Rh3Ge4 [I41/a] | DFT-LDA | density ρ 9.26 g/cm3 | density of states at the Fermi level 0.51 per eV per atom; vs observed: Rh3Ge4 (phase not stated): density 8.5 g/cm³
Li2MgGeO4 [P2/c] | r2SCAN meta-GGA | density ρ 4.25 g/cm3 | E_hull (compound itself excluded from the hull) 27 meV per atom | energy of cohesion 4.82 eV per atom
B2 Ge1 Na2 O6 [R3̄m, rhombohedral] | r2SCAN meta-GGA | density ρ 3.58 g/cm3 | E_hull (compound itself excluded from the hull) 61 meV per atom | energy of cohesion 5.44 eV per atom
Ba1 K2 S4 Sn1 [Cm, monoclinic] | r2SCAN+rVV10 | density ρ 3.48 g/cm3 | E_hull (compound itself excluded from the hull) -2 meV per atom | energy of cohesion 3.93 eV per atom; vs observed: Ba1 K2 S4 Sn1 (trigonal): density 3.295 g/cm³ (153 K, calculated from X-ray cell)
B1 C1 F1 Lu5 [P3̄m1, trigonal] | r2SCAN meta-GGA | density ρ 9.82 g/cm3 | energy of cohesion 5.56 eV per atom | density of states at the Fermi level 0.402 per eV per atom
Li4CuBeSi2 [P-6m2] | r2SCAN meta-GGA | density ρ 2.26 g/cm3 | E_hull (compound itself excluded from the hull) 21 meV per atom | energy of cohesion 3.15 eV per atom | density of states at the Fermi level 0.15 per eV per atom
Cl3 Sn1 [C2, monoclinic] | r2SCAN+rVV10 | density ρ 3.22 g/cm3 | E_hull (compound itself excluded from the hull) 16 meV per atom | energy of cohesion 3.03 eV per atom
Cu1 Si2 Zr1 [P4/nmm, tetragonal] | r2SCAN+rVV10 | density ρ 5.70 g/cm3 | E_hull (compound itself excluded from the hull) 24 meV per atom | energy of cohesion 5.49 eV per atom | density of states at the Fermi level 0.36 per eV per atom